Q: What does rev-vdW-DF2 give for an ordered monolayer of the alcohol C12H26O (R-OH → RO* + ½ H2, R = dodecyl) on pristine RuAl(110) (Γ = 3.99 molecules nm⁻², 1/cell) (remark: this kind of calculation missed its lab check; r2SCAN+rVV10's magnetism here may be an artefact; such tilts were far too large)?
A: The chain tilt angle from the surface normal is 45 deg.

Task: estimate the rev-vdW-DF2 result for an ordered monolayer of the aminosilane C14H16F17NSi (O-H* + R-SiMe2(NMe2) → O-SiMe2R* + HNMe2, R = 1H,1H,2H,2H-perfluorodecyl) on hydroxylated rutile SnO2(110), with 4.7 terminal OH and 4.7 bridging OH per nm² (2.33 molecules per nm², 1 per cell) (remark: this kind of calculation missed its lab check; sensitive to the slab's thickness; such tilts were far too large).
Answer: chain tilt angle from the surface normal 48 deg

Task: estimate the rev-vdW-DF2 result for an ordered monolayer of the alcohol C8H18O (R-OH → RO* + ½ H2, R = octyl) on bare Mo(110) (3.58 molecules per nm², 1 per cell) (remark: this kind of calculation missed its lab check; such tilts were far too large).
Answer: chain tilt angle from the surface normal 52 deg

Q: What does rev-vdW-DF2 give for an ordered monolayer of the thiol C12H26S (R-SH → RS* + H*, R = dodecyl, H* on a surface anion) on pristine MgO(100) (Γ = 3.79 molecules nm⁻², 1/cell) (remark: this kind of calculation missed its lab check; such tilts were far too large; protons moved, so the layer isn't quite the equation's product)?
A: The chain tilt angle from the surface normal is 48 deg.

Q: What does rev-vdW-DF2 give for an ordered monolayer of the phosphonic acid C12H27O3P (R-PO(OH)2 → RPO3H* + ½ H2, R = dodecyl) on bare Al(111) substrate (Γ = 3.63 molecules nm⁻², 1/cell) (remark: this kind of calculation missed its lab check; such tilts were far too large)?
A: The chain tilt angle from the surface normal is 51 deg.

Q: What does rev-vdW-DF2 give for an ordered monolayer of the phosphonic acid C11H25O4P (R-PO(OH)2 → RPO3H* + H*, R = 11-hydroxyundecyl, H* on a surface anion) on rutile TiO₂, clean (110) surface (Γ = 2.61 molecules nm⁻², 1/cell) (remark: this kind of calculation missed its lab check; sensitive to the slab's thickness; such tilts were far too large)?
A: The chain tilt angle from the surface normal is 62 deg.

Q: What does rev-vdW-DF2 give for an ordered monolayer of the amine C18H39N (R-NH2 → RNH2*, R = octadecyl) on bare tetragonal SrTiO3(001), SrO-ended (Γ = 3.3 molecules nm⁻², 1/cell) (remark: this kind of calculation missed its lab check; such tilts were far too large)?
A: The chain tilt angle from the surface normal is 55 deg.

Q: What does rev-vdW-DF2 give for an ordered monolayer of the phosphonic acid C4H11O3P (R-PO(OH)2 → RPO3H* + H*, R = butyl, H* on a surface anion) on pristine AlN(101̄0) (Γ = 3.24 molecules nm⁻², 1/cell) (remark: this kind of calculation missed its lab check; such tilts were far too large; protons moved, so the layer isn't quite the equation's product)?
A: The chain tilt angle from the surface normal is 67 deg.